Computed values

SbAs<sub>7</sub>S<sub>12</sub> (Pm, No. 6) by LDA (remark: doubtful: it includes the strain energy of another functional's geometry) → energy of mixing from Sb2S3 and As2S3 in the Pnma structure 7.788 meV/atom